At the PBE+D3(BJ) level, a two-dimensional (2D) nanosheet of rhombohedral In2SSe (space group R3m) (2-layer) (remark: doubtful) shows an ionization energy of 5.68 eV.
At the r²SCAN level, the (001) surface of rock-salt PbS (space group Fm-3m) (14.6 Å film) shows an ionization energy of 4.22 eV. As measured, PbS (Fm-3m) has an ionisation energy of 5 eV (photoemission threshold).
At the optB88-vdW level, a sheet of W3Se4S2 shows an ionization energy of 5.34 eV.
According to HSE06@PBE, the (010) surface plane of orthorhombic CaF2 (space group Pmc21) (16.7 Å thin film) has an ionization energy of 9.68 eV. In experiments on CaF2 (Fm-3m), the ionisation energy is 11.96 eV (printed as work function, Fermi energy plus half the gap).
At the PBE level, the (001) surface plane of orthorhombic HILi2O (space group Pnma) (6.6 Å thin film) shows an ionization energy of 6.00 eV.
According to PBE, the (010) surface plane of orthorhombic AgAlO2 (space group Pna21) (3.4 Å thin film) has an ionization energy of 6.07 eV.
At the PBEsol level, the (11-20) surface plane of rhombohedral Cl4PbSr (space group R-3m) (10.0 Å thin film) shows an ionization energy of 6.86 eV.
At the r2SCAN+rVV10 level, the (100) surface plane of anti-Ruddlesden–Popper As2Ca4O (space group I4/mmm) (9.0 Å thin film) shows an ionization energy of 3.12 eV.
According to r2SCAN+D3(BJ), a two-dimensional (2D) nanosheet of monoclinic SSeW (space group Cm) (1 monolayer) has an ionization energy of 5.55 eV.
According to HSE06, the (11-20) surface plane of InS2Tl-II (space group R-3m) (7.7 Å thin film) has an ionization energy of 5.97 eV.
At the PBEsol level, the (001) surface of LiAgF4 (space group P21/c) (8.1 Å film) shows an ionization energy of 8.78 eV.
At the optB88-vdW level, a two-dimensional (2D) nanosheet of monoclinic HfS4Zr (space group C2/m) (1 monolayer) shows an ionization energy of 6.78 eV.